DFT results

[r2SCAN+rVV10] monoclinic U2MgRb2Te6 [C2/m, #12]: total magnetic moment per atom = 0.00 μ_B/atom
[r2SCAN+rVV10] monoclinic Sn2Sr3As4 [P2_1/c, #14]: calculated Eg^dir (with SOC) = 1.02 eV